DFT results

| Formula | Case | Method | Remark | Nearest Mo neighbour distance from the As solute [angstrom] | Nearest Si neighbour distance from the As solute [angstrom] | Nearest O neighbour distance from the As solute [angstrom] | Bader charge on the As solute atom [e] | Site volume of the As solute from Voronoi tessellation [Å³] |
|---|---|---|---|---|---|---|---|---|
| As substituting for Si at the coincidence interface of tetragonal MoSi2(110) with O-terminated α-quartz SiO2(0001) | minimum-energy site, areal solute density 1/1.59 nm⁻², commensurate 9:7 surface cells, θ = 19°, ε(SiO2) = 4.4%, 4% | DFT-r2SCAN | an idealized interface, with no sites tried inside the SiO2; the partner has distorted | 2.52 | 2.66 | 3.20 | -0.61 | 19.8 |